Calculated properties

| Crystal | Space group | Case | Theory | Density of states within about 0.2 eV of the Fermi level [states/eV per atom] | Mean Fermi velocity [10⁵ m/s] | Shear modulus (Hill average) [GPa] | Young's modulus (Hill average) [GPa] | Elastic constant C11 [GPa] | Elastic constant C12 [GPa] |
|---|---|---|---|---|---|---|---|---|---|
| RuTi | Pm-3m, No. 221 | at the lattice parameters of RuAl | PW91 | 0.270 | 7.162 | 129.2 | 338.1 | 525.1 | 179.4 |